Simulation summary

Q: What does ωB97M-V/SMD//B3LYP-D4 give for the first transition state in the aqueous cleavage of the Si-N bond of Si(NHSiH3)3-NH2 (a cluster model of silicon nitride) by water (helped by acetic acid) (3 further explicit waters, etchant at 1 mol/L, associative path; at this point: Si-O forms)?
A: The Si-N Wiberg bond order (bond to the leaving group) is 0.49, the central Si atomic charge (IAO) is 1.73 e, the IAO partial charge of the leaving nitrogen atom is -0.77 e and the Wiberg bond index of the forming Si–O bond is 0.21.

Task: estimate the B3LYP-D4/C-PCM with no outer waters result for aqueous [Hf(HPO4)(OH)3(H2O)2]⁻ (distorted octahedral, singlet, ligand bound by 1 phosphoryl O, protonated at phosphoryl O; ligand, in any protonation state: phosphate).
Answer: harmonic frequency of the highest-energy normal mode 3847 cm-1

Q: What does binary-encounter-Bethe (BEB) theory on Hartree-Fock orbitals with an ωB97M-V threshold give for gaseous Pd(allyl)2 (name: bis(allyl)palladium) (remark: not checked against measurements; Hartree-Fock's electronic state may differ from DFT's)?
A: The electron-impact total ionization cross section (TICS) at 8 eV is 0.0773 Å², the electron-impact total ionization cross section (TICS) at 10 eV is 0.624 Å², the electron-impact total ionization cross section (TICS) at 12 eV is 1.39 Å², the electron-impact total ionization cross section (TICS) at 15 eV is 3.40 Å², the electron-impact total ionization cross section (TICS) at 20 eV is 7.51 Å² and the electron-impact total ionization cross section (TICS) at 30 eV is 13.6 Å².

Q: What does CCSD(T)//ωB97X-D3(BJ) give for the gas-phase dissociation SiMe3(NMe2) → SiMe2(NMe2) + CH3 (remark: not checked against measurements)?
A: The 0 K bond dissociation energy is 3.86 eV.

Q: What does PW6B95-D3(BJ)//ωB97X-D3(BJ) give for the gas-phase abstraction WCl5 + SiCl3 → WCl4 + SiCl4 (remark: the same calculation in ωB97M-V missed its lab check on transition metals' reaction enthalpies; strong spin-orbit coupling is left out)?
A: The enthalpy change from reactants to products at 298 K is -189.3 kJ/mol.

Task: estimate the hybrid DFT (HSE06) result for Pb incorporated on the Zn sublattice (PbZn) in wurtzite zinc(II) oxide [P6$_3$mc].
Answer: shortest Pb–O separation, defect charge +2 2.05 Å, Pb displacement from the ideal lattice site, charge state +2 0.03 Å, shortest Pb–O separation, defect charge +1 2.16 Å, Pb displacement from the ideal lattice site, charge state +1 0.03 Å, shortest Pb–O separation, defect charge 0 2.26 Å and Pb displacement from the ideal lattice site, charge state 0 0.13 Å

Q: What does HSE06-D3(BJ)//r2SCAN+rVV10 give for the etch step SF4(g) → F (on 2 Sr) + F (on 3 Sr and 1 Ti) + SF2 (on 2 O and 2 Sr) (SF4 breaking its S-F bond) on adsorbate-free, SrO-terminated (001) slab of tetragonal SrTiO$_3$ (surface unit cell of 1.21 nm²) (remark: not checked against measurements; the path starts from an adduct; the saddle covers only a later part of the step; the saddle covers only part of the step)?
A: The transition-state energy relative to the final state, E$_{TS}$ − E$_{FS}$ is 2.11 eV.

Task: estimate the harmonic transition-state theory on r2SCAN+rVV10//rev-vdW-DF2 result for SiCl$_2$F* → SiClF* + Cl* on Co/Si-terminated CoSi(100) (remark: the same calculation in rev-vdW-DF2 missed its lab check on barriers; the slab's lower magnetic state isn't used).
Answer: log10 of the forward rate constant in s⁻¹ at 200 °C 11.6, log10 of the forward rate constant in s⁻¹ at 300 °C 11.8, log10 of the forward rate constant in s⁻¹ at 400 °C 12.0 and log10 of the reverse rate constant in s⁻¹ at 300 °C, per site at unit coverages 12.1

Task: estimate the r2SCAN+rVV10 result for a freestanding (010)-oriented ZrO$_2$ thin film 6 cation layers thick, cut from the ferroelectric orthorhombic Pca2_1 phase (P ∥ c, 2 × (O → NH) per face, 27 Å² cell) (remark: not checked against measurements).
Answer: surface excess stress parallel to the cell edge of length 5.08 Å (positive values indicate tension) -5.41 N/m, surface stress perpendicular to the 5.08 Å cell edge (tensile positive) -0.68 N/m and absolute off-diagonal component of the surface stress tensor, with one axis along the 5.08 Å cell edge 0.00 N/m

Task: estimate the LAK + Boltzmann transport with a constant mean free path result for SrNi5P3 [Cmcm] (r2SCAN structure, axes a < c < b) (remark: not checked against measurements).
Answer: three-axis-averaged transverse orbital Δρ/ρ(0) at Bℓ = 100 T nm (ℓ the mean free path) 2.5 %, three-axis-averaged transverse orbital Δρ/ρ(0) at Bℓ = 1000 T nm (ℓ the mean free path) 61 %, relative resistivity change from orbital motion in a longitudinal magnetic field, averaged over three axes at Bℓ = 100 T nm 1.2 % and relative resistivity change from orbital motion in a longitudinal magnetic field, averaged over three axes at Bℓ = 1000 T nm 17 %

Q: What does rev-vdW-DF2 give for an ordered monolayer of the sulfonic acid C18H38O3S (R-SO3H → RSO3* + ½ H2, R = octadecyl) on (0001) face of bare cobalt (areal density 3.81 nm⁻², 1-molecule supercell) (remark: this kind of calculation missed its lab check)?
A: The height of the monolayer's topmost atom above that of the uncoated surface, excluding hydrogen atoms is 17.5 Å.

Task: estimate the DFT (r2SCAN) result for the monoclinic β polymorph of Ga$_2$O$_3$ (C2/m) with Ga-site Sc doping (site fraction 8.33%, dopant density 3.2×10²¹/cm³) (neutral impurity under periodic boundary conditions, site surrounded by 6 O, cell held at the undoped r2SCAN lattice, without spin-orbit coupling) (remark: not checked against measurements).
Answer: mean energy E$_d$ − E$_v$ of the Sc-derived d level within the conduction band 5.93 eV, bottom of the Sc d level in the conduction band, measured from the valence band maximum 5.55 eV, Sc d-level top in the CB (relative to VBM) 6.45 eV, occupancy of the Sc d level in the conduction band 0.0 % and percentage scandium character of the resonant Sc d level in the conduction band 73 %

Task: estimate the CCSD(T)//ωB97X-D3(BJ) result for gaseous BBrI2 (name: bromodiiodoborane) (remark: not checked against measurements).
Answer: adiabatic IP (cation undergoes rearrangement) 9.35 eV, vertical electron affinity 0.75 eV, adiabatic electron affinity E$_{ea}$ 1.21 eV and first VDE of the corresponding monoanion 1.95 eV

Task: estimate the B3LYP-D4/C-PCM with no outer waters result for [In(NO$_3$)(OH)(H$_2$O)$_4$]+ in water (octahedral, singlet, ligand bound by 1 O; ligand, in any protonation state: nitrate).
Answer: oxygen–hydrogen bond length for the most positive hydrogen 0.973 Å, zero-point energy (ZPE) 334.3 kJ/mol and number of atoms directly bonded to the indium atom 6

Q: What does DFT (r2SCAN) give for an O atom (bonded to 2 In and 2 Zn; 3.61 Å from the defect) at an O vacancy holding two H (charge +2; as one H on metal and a hydroxyl; the missing O was bonded to 2 In, 1 Ga and 1 Zn; nearest metals Zn at 2.0 Å, Ga at 2.1 Å, In at 2.6 Å, In at 2.7 Å and Ga at 3.3 Å) in InGaZnO$_4$ in a low-density amorphous state at 4.75 g/cm³ (remark: not checked against measurements; a learned potential made the glass; without the cell's charged background, about 0.2 eV higher per unit of positive charge; with the core hole its sign may differ)?
A: The initial-state oxygen 1s core-electron binding energy minus its mean value in the film without defects is 0.06 eV and the ΔE$_B$(O 1s, initial state) with respect to the same site in the defect-free cell is 0.26 eV.

Q: What does r2SCAN+rVV10 give for TiO$_2$ (α-PbO$_2$ prototype, 8 f.u.) with 3 Ga-for-Ti and 3 Ta-for-Ti substitutions (one SQS supercell, lattice and ions fully relaxed) (remark: this method missed its lab check; these methods wrongly put other TiO2 phases below rutile; the α-PbO2-type cell's phonons weren't tested)?
A: The total-energy difference (this phase minus rutile) is -13.0 meV per formula unit.

Q: What does HSE06 (relaxed in HSE06) give for O-vacancy defect in a-In-Ga-Zn-O of metal composition In:Ga:Zn = 2:1:3 (atomic) (mean over samples, E$_F$ = E$_{CBM}$, vs. ½O$_2$) (remark: a learned potential made the glass; not checked against measurements)?
A: The E$_f$ + E$_m$ (lowest formation energy, long-range migration barrier), q = +2 is 3.05 eV.

Q: What does HISS give for Al_Ga with an additional F near the a-SiO$_2$/a-InGaZnO$_4$ interface, model 2 (depth in a-InGaZnO$_4$ = 2.3 Å, relative to interface 1) (remark: one site in one model; a metastable level in HSE06; the passivant doesn't stay bonded at the defect; includes a wider rearrangement of the stack; its depth differs with its charge; the same calculation in HSE06 missed its lab check)?
A: The (+1/0) charge transition level above the VBM of amorphous InGaZnO$_4$ is 2.45 eV.

Q: What does r2SCAN+rVV10 give for the reaction N(surface) + 3 HCl(g) → 3 Cl(surface) + NH3(g) on reconstructed clean β-Si$_3$N$_4$(0001) surface after replacement of 4.0 N atoms per nm² with 3 Cl each (surface unit cell of 1.50 nm²) (remark: not checked against measurements; a rebuilt layer, which a real surface needn't reach; its edge-sharing tetrahedra may be unusually reactive)?
A: The cumulative average reaction energy up to this coverage, starting from zero is -3.80 eV and the avg. reaction energy, initial coverage 2.7 nm⁻², final coverage as stated is -0.64 eV.

Task: estimate the r2SCAN molecular dynamics result for one impact of a neutral 5 eV Ar atom on graphite(0001) (incident at 45° from the normal, on a line that passes 1.42 Å from C at the top and 0.43 Å from C at the top, slab at 0 K) (remark: not checked against measurements; the total energy wasn't well conserved; one trajectory, not a mean).
Answer: kinetic energy of the reflected argon atom 2.69 eV and Ar energy retention on reflection 53.8 %

Q: What does HSE06-D3(BJ)//r2SCAN+rVV10 give for the reaction [C6H5S]* + Mo(CO)6 → [C6H5S]Mo(CO)5* + CO at a full inhibitor layer of benzenethiol (bound by PhSH + OH* → C6H5S* + H2O; 2.7 per nm²) on amorphous Al$_2$O$_3$ with 7.2 OH/nm² (1.11 nm² surface unit cell) (remark: not checked against measurements; one patch of a glass that a learned potential made; the slab has a lower form)?
A: The ΔE$_r$ for forming the adsorbed products from the non-interacting reactants is -0.35 eV and the net reaction energy with reactants and products at infinite separation is -0.16 eV.

Task: estimate the rev-vdW-DF2 result for SiCl$_4$ adsorbed at the bare (100) facet of ZrN (coverage 0.73 per nm², reacted: split into SiCl3 (on Zr) and Cl (on Zr), 1 Si-Cl bond opened) (remark: the same calculation in r2SCAN+rVV10 missed its lab check; other products may be lower).
Answer: reactive adsorption energy from the gas (negative if exothermic) -3.69 eV

Q: What does rev-vdW-DF2 on r2SCAN+rVV10 geometries give for one Ar atom in amorphous SiOₓ with x = 1.75 (modelled as Si40O70) (remark: not checked against measurements; the glass is a bond-switching model)?
A: The median E$_a$ for permeation (highest transition state on the easiest route through the glass vs. the free gas, n = 5 cells) is 1.19 eV and the diffusion energy barrier ΔE$_{diff}$ (top of the easiest pathway through the glass, with the lowest-energy site as zero), median value for 5 cells is 1.47 eV.

Task: estimate the DFT (r2SCAN) result for a metal with a share of the trapped electrons at an O vacancy (charge 0) in a-GaZnO (Ga:Zn = 1:2) (remark: such values missed their lab check; a learned potential made the glass; some sites include a lasting rearrangement of the glass).
Answer: arithmetic mean of the unsigned ⁷¹Ga quadrupole couplings C_Q (eQV_zz/h) at 9 such gallium sites 22.4 MHz, ⁷¹Ga QCC magnitude (C_Q), min. of 9 sites where the metal is Ga 12.9 MHz, max abs(C_Q) of ⁷¹Ga for 9 sites with Ga as that atom 29.8 MHz and ⁷¹Ga NMR C_Q magnitude spread (1σ, 9 sites where that atom is Ga) 6.5 MHz